First-principles data

Within r2SCAN+rVV10, AlInCu2Te4 in I-42m, tetragonal (for T = 600 K) is found to have a cutoff frequency for 50% of the phonon heat transport of 29 cm-1 and a cutoff frequency for 90% of the phonon heat transport of 69 cm-1. Within r2SCAN meta-GGA, GaZnON in Pmc21, orthorhombic (for T = 600 K) is found to have a cutoff frequency for 50% of the phonon heat transport of 65 cm-1 and a cutoff frequency for 90% of the phonon heat transport of 179 cm-1. Within r2SCAN meta-GGA, CaBi4O9 in P2/c (at 300 K) is found to have a cutoff frequency for 50% of the phonon heat transport of 37 cm-1 and a cutoff frequency for 90% of the phonon heat transport of 207 cm-1. Within r2SCAN+U, MnBaTeO6 in P312, trigonal (for T = 300 K) is found to have a cutoff frequency for 50% of the phonon heat transport of 71 cm-1 and a cutoff frequency for 90% of the phonon heat transport of 259 cm-1.